| Formula | Symmetry | Case | Functional | Remark | Formation energy [eV] |
|---|---|---|---|---|---|
| rhombohedral Mg2CdZn4O7 | R3m | Mg_Zn (q = 0) center (site 1 of 4), 42-atom supercell, referenced to the pure elements | DFT (PBEsol) | - | -2.42 |
| tetragonal HfTiSb | P4/nmm | Vac_Ti (q = 0) center, 24-atom supercell, referenced to the pure elements | HSE06 hybrid DFT | doubtful: it includes the strain energy of another functional's geometry | 1.49 |